Calculated properties

Within HSE12, 1T-PdSe2 (P-3m1) (started as octahedral (1T)) is found to have a computed energy gap of 0.00 eV. As measured, PdSe2 (orthorhombic, Pbca) has a band gap of 0.4 eV (polycrystal, thermal gap, p-type).

Within rev-vdW-DF2, trigonal W$_{2}$Mo$_{2}$Se$_{3}$Te$_{5}$ (P3m1, no. 156) is found to have a computed energy gap of 0.57 eV.